Calculated properties

sphalerite-type Al0.67Sc0.33N with 8.33% Ti occupancy of the cation sites and 8.33% C occupancy of the anion sites, zero stress, one Al28Sc16Ti4C4N44 special quasirandom structure (SQS) / r²SCAN+rVV10 (remark: the same calculation in HSE06 missed its lab check) / calculated band gap E_g (counting any defect levels): 2.13 eV
TiO2(110) (rutile, fluorinated, terminal F: 5.2 nm⁻², bridging F: 5.2 nm⁻²), etch step *TiF + HF(g) → *TiF-F + H (on 1 O) (HF splitting its H-F bond), 1.15 nm² supercell / RPBE//r²SCAN+rVV10 (remark: not checked against measurements; sensitive to the slab's thickness; the surface is metastable, as it has a lower form) / E(TS) − E(adsorbed state): 1.19 eV / energy of the transition state relative to the isolated reactants: 1.23 eV / barrier height for the reverse reaction: 0.26 eV / E_a,overall (largest rise from any state to a later one): 1.23 eV
Ge-Si bond oxidation in an aqueous medium with ClO⁻ as the oxidant (SiGe represented by a Ge(SiH3)3-SiH3 cluster), extra explicit H2O: 3, etchant: 1 mol/L, reaction type: multistep oxidation / ωB97M-V/SMD//B3LYP-D4 (remark: this method missed its lab check; only the oxidant's O transfer was searched, and its Cl transfer may be much faster; ωB97M-V's barriers for Ge and SiGe are far above those from measured etch rates) / in vacuo electronic energy contribution to the free energy of activation at 25 °C: -79.1 kJ/mol / ΔΔG‡_solv (continuum model, 25 °C): 59.5 kJ/mol / zero-point component ΔE_ZPE of the Gibbs activation energy at 25 °C: 10.3 kJ/mol / thermal enthalpy contribution to the Gibbs free energy of activation at 25 °C: -2.8 kJ/mol / entropic component of the activation free energy (−TΔS, 25 °C): 63.7 kJ/mol
Mo [Im-3m, cubic], ordered substitutional alloy with Au occupying 1/16 of the Mo sites, uncharged Mo15Au ordered cell, symmetry Pm-3m, pulled along [100] under uniaxial stress / RPBE (remark: not checked against measurements; earlier instabilities weren't tested) / ideal tensile strength (first maximum of the true stress): 18.5 GPa / ε_eng at peak tensile stress: 11.2 % / relative change in theoretical tensile strength σ_th vs. the pure host: -32.4 %
AlP [F-43m, cubic], Cu_Al at the Al core of the 30° Shockley partial dislocation, Burgers vector 1/6⟨112⟩, line along ⟨110⟩, glide plane (111), core structure: glide set, with its core atoms paired along the line, one defect per 15.5 Å of line / HSE06 on r²SCAN geometries (remark: the same calculation in r2SCAN missed its lab check in Si) / defect–dislocation binding energy at E_F = E_V + 1.21 eV, positive for attraction: 2.15 eV / defect–dislocation binding energy at E_F = E_V + 2.28 eV, positive for attraction: 0.12 eV
TiRu [Pm-3m, cubic], vacancy-mediated migration of Rh, on the Ru sublattice, in a pair with one Ru vacancy / r²SCAN (remark: not checked against measurements) / impurity–vacancy binding energy (positive if attractive): 0.14 eV
O interstitial in an amorphous In-Zn mixed oxide (In:Zn = 2:1 by moles of metal), site whose relaxed geometry at charge 0 is a peroxide anion, neighbors In at 2.11 and 2.23 Å for one O, Zn at 1.97 Å and In at 2.20 Å for its partner, E_F at the bottom of the conduction band, ½O2 as reference / DD-PBE0 (remark: a learned potential made the glass; not checked against measurements, and a related check on crystals missed; a single hole may be bound too weakly; one site in one model; includes a lasting rearrangement of the glass) / formation energy of the defect in the -1 charge state: -0.06 eV
reaction CH3OH* + Cl* → CH3O* + HCl* on Ru(0001) precovered with 5.9 Cl per nm², supercell area of 1.02 nm² / harmonic transition-state theory on RPBE//rev-vdW-DF2 (remark: the saddle has no imaginary mode on a rigid slab; the barrier may be too low, as DFT didn't follow the whole path; DFT didn't follow the whole path; the saddle is mainly another motion than the bond's breaking) / common logarithm of the rate constant of the forward reaction in s⁻¹ per site, at 200 °C and unit coverages: -3.9 / common logarithm of the rate constant of the forward reaction in s⁻¹ per site, at 300 °C and unit coverages: -1.1 / common logarithm of the rate constant of the forward reaction in s⁻¹ per site, at 400 °C and unit coverages: 0.9 / log10 of the site-normalized backward rate constant in s⁻¹ at unit coverages, 300 °C: 7.7
β-Si3N4(0001) with 6.0 F and 6.0 NH per nm², etch step (*N)SiF3 + CH3F(g) → *N(CH3) + SiF4(g) (CH3F breaking the last Si-N back bond; once the site has reacted with 2 HF), 1.50 nm² cell / r²SCAN+rVV10 (remark: this method missed its lab check on barriers) / E_act (adsorbed reactants → TS): 3.11 eV / E(TS) − E(separated reactants): 2.67 eV / backward activation energy E_a,b (adsorbed products as reference): 3.78 eV / largest forward energy span between any two states of the reaction profile, including desorption: 3.11 eV
anatase TiO2 with 1 Bi for Ti and 1 Ta for Ti in 16 formula units, lowest arrangement found, stress-free, space group P1, the ideal anatase cell's axes a ≤ b / PBEsol (remark: the same calculation in r2SCAN+rVV10 missed its lab check; the cell is polar, so this may be a frozen ferroelectric's response) / soft TO mode frequency for E ∥ a: 246 cm-1 / soft-mode frequency (E ∥ b): 222 cm-1 / soft-mode frequency along the c axis: 289 cm-1 / fraction of the a-axis ionic permittivity due to the soft mode: 0.14 / ratio of the soft-mode dielectric strength to the ionic permittivity along b: 0.19 / fraction of the c-axis ionic permittivity due to the soft mode: 0.18
reactant complex of the gas-phase abstraction Co(EtCp)2 + H → Co(cyclo[C(CHCH3)CHCHCHCH])(EtCp) + H2, 2S+1 = 3 / r²SCAN-D4//ωB97X-D3(BJ) (remark: not checked against measurements) / enthalpy relative to the separated reactants at 298 K: -104.9 kJ/mol
Nb4N3 [I4/mmm], Os migration by the vacancy mechanism, on Nb's site, paired with a vacancy of Nb / optB86b-vdW on r²SCAN geometries (remark: not checked against measurements) / impurity–vacancy binding energy (positive if attractive): 0.22 eV
H interstitial in an amorphous In-Si mixed oxide (In:Si = 5:1 by moles of metal), 155-atom cell, configuration 6, Fermi energy at the conduction band edge, ½H2 reference / HSE06 (relaxed in HSE06) (remark: a learned potential made the glass; the activation energy is too high, to judge by measurements on In-Ga-Zn oxides) / E_form,min + E_mig (long-range), charge +1: 0.18 eV
antipolar orthorhombic (Pbca) HfO2 co-doped with 3.12 cat.% Sr and 3.12 cat.% W, zero stress, one Hf30SrWO64 special quasirandom structure (SQS) / r²SCAN (remark: not checked against measurements) / shortest lattice parameter of the pseudocubic cell: 5.020 Å / intermediate pseudocubic lattice constant: 5.078 Å / max(a_pc, b_pc, c_pc): 5.237 Å
F/Si0.5Ge0.5(100)-(2×1) at a coverage of one F on each dimer atom, etch step F2(g) → F (on a further Ge and a further Ge) + F (on the site's neighbour Ge), with the surface's Ge-Ge parted (the first reaction of F2 near the Si-Ge back bond of (*Ge)(*GeF)(*Si)SiF), near the site: one Ge that starts bonded to Si at 2.39, Ge at 2.44, Ge at 2.44 and Ge at 2.45 Å, 1.22 nm² cell / RPBE//r²SCAN+rVV10 (remark: r2SCAN+rVV10 missed its lab check on barriers; another bond may react more easily; one random arrangement of the alloy) / E_act (adsorbed reactants → TS): 0.07 eV / E(TS) − E(separated reactants): 0.22 eV / backward barrier: 4.16 eV / overall activation barrier ΔE‡ (largest uphill difference between any state and a subsequent one): 0.22 eV
As on Ga's site with added H near the interface of Al2O3 on cation-terminated In0.5Ga0.5As(001), 3.1 Å into the In0.5Ga0.5As from interface 1, the upper cation-terminated (001) face of In0.5Ga0.5As against Al2O3 / HSE06 (remark: one site in one model; the passivant doesn't stay bonded at the defect) / total spin magnetic moment (q = +1): 0.00 Bohr magnetons